4H diamond (carbon) [P63/mmc, No. 194], (0001)-oriented surface, d_slab = 16.5 Å, hydrogen termination by r2SCAN -> distance between the slab's top and bottom atomic planes, not counting H 14.96 angstrom, smallest separation between two non-hydrogen atoms 1.530 angstrom
GeSi3 [P3m1, No. 156], (11-20)-oriented surface, d_slab = 7.7 Å, hydrogen termination by PBEsol -> distance between the slab's top and bottom atomic planes, not counting H 5.836 angstrom, smallest separation between two non-hydrogen atoms 2.346 angstrom
SiSn [P-6m2, No. 187], (0001)-oriented surface, d_slab = 7.0 Å, hydrogen termination by PBE -> distance between the slab's top and bottom atomic planes, not counting H 4.108 angstrom, smallest separation between two non-hydrogen atoms 2.381 angstrom
SnSi2 [P3m1], (11-20) surface, 4.1 Å film, hydrogen-capped by PBEsol -> distance between the slab's top and bottom atomic planes, not counting H 2.219 angstrom, smallest separation between two non-hydrogen atoms 2.343 angstrom
SiGe [Imm2], (100) surface, 5.9 Å film, hydrogen-capped by PBEsol -> distance between the slab's top and bottom atomic planes, not counting H 3.904 angstrom, smallest separation between two non-hydrogen atoms 2.342 angstrom
SnSi2Ge3 [Imm2], (010) surface, 18.0 Å film, hydrogen-capped by LDA -> distance between the slab's top and bottom atomic planes, not counting H 16.20 angstrom, smallest separation between two non-hydrogen atoms 2.362 angstrom
Ge2Si [C2/c], (001) surface, 6.5 Å film, hydrogen-capped by r2SCAN -> distance between the slab's top and bottom atomic planes, not counting H 3.962 angstrom, smallest separation between two non-hydrogen atoms 2.346 angstrom
Sn2GeSi [R3m, No. 160], (11-20)-oriented surface, d_slab = 4.3 Å, hydrogen termination by PBE -> distance between the slab's top and bottom atomic planes, not counting H 2.124 angstrom, smallest separation between two non-hydrogen atoms 2.405 angstrom